[r²SCAN] Sc₂TaWC₄ (scandium tantalum tungsten carbide) (R3̄m): V/N = 11.4 A^3/atom
[r²SCAN] AgGaGeSe₄ (I4̄): mass density = 5.26 g/cc, atomisation energy per atom = 3.27 eV/atom [lab value: AgGaGeSe4 (tetragonal, I-42d): density = 5.389 g/cm³ (calculated from X-ray cell)]
[r2SCAN+rVV10] K₃RhH₄F₁₀ (P1̄): net magnetic moment μ = 0.00 Bohr magnetons per atom
[r2SCAN+rVV10] Mg₃B₂C₄N₄ (C2/m): low-frequency dielectric constant = 13.8
[r2SCAN, from the optical spectrum] Li-Pt-Bi compound LiPtBi (F4̄3m): ħω_p (Drude) = 6.49 eV
[r2SCAN+rVV10] In₃ICl₂ (Cmcm): conduction-band effective mass = 0.49 mₑ
[r2SCAN+rVV10] cubic sodium tetraselenophosphate: frequency of the lowest-lying optic mode at the zone centre = 71 cm^-1, frequency of the highest optical mode at the Γ point (LO–TO splitting included) = 429 cm^-1, mean polar phonon frequency = 89 cm^-1
[r²SCAN] Ac2PdTl4In4 (P4/mmm): mass density = 9.92 g/cc, formation energy ΔEcp relative to the most competing phases = 30 meV per atom, atomisation energy per atom = 3.09 eV/atom, DOS at EF = 0.41 per eV per atom
[HSE06+D3] CaZn₂P₂ (calcium zinc phosphide) (P3̄m1) (remark: without LO-TO splitting): highest optical phonon frequency at Γ = 319 cm^-1
[linear response in r2SCAN] BaHg (Pm-3m): electron-phonon coupling constant λ = 0.48
[r²SCAN] CsBeNbO₄ (cesium beryllium niobium oxide) (F4̄3m): enthalpy of formation = -2.77 eV/atom
[r²SCAN] KNa₂B₃O₆ (Cc), no spin: V/N = 12.0 A^3/atom
[r2SCAN+rVV10] LiScSe2 (Fd-3m): frequency of the lowest-lying optic mode at the zone centre = 86 cm^-1, frequency of the highest optical mode at the Γ point (LO–TO splitting included) = 335 cm^-1
[r2SCAN+rVV10] RbTaCl6 (F-43m) (remark: with a line 85% as strong at 382 cm⁻¹): phonon frequency ω of the strongest Raman-active mode with 120 < ω < 400 cm⁻¹ = 190 cm^-1
[r²SCAN] PbHgF₆ (lead mercury fluoride) (R3̄): net magnetic moment μ = 0.00 Bohr magnetons per atom
[r²SCAN] potassium trichloride (Pnnm): electronic contribution to the dielectric constant from r2SCAN = 3.00